1. CsKF2 [P4/mmm]: DFT (r2SCAN) E_mix (ref. CsF and KF, both Fm-3m) 64.18 meV atom⁻¹